{"formula": "LaRhPO", "sg": "P4/nmm", "xc": "r2SCAN", "magnetic polarization J [T]": 0.060, "spin polarization at the Fermi level [%]": 32}
{"formula": "Y2MgIn3", "sg": "Fmmm", "xc": "r2SCAN", "unscreened plasma frequency [eV]": 3.33, "Fermi-surface rms average of vF [×10⁵ m/s]": 4.75, "electrical resistivity times electron MFP [×10⁻¹⁶ Ω m²]": 23.1, "smallest intraband plasma frequency [eV]": 3.00, "highest plasma frequency ωp in any direction [eV]": 3.57, "figure of merit ρλ along the optimal transport axis [×10⁻¹⁶ Ω m²]": 20.4}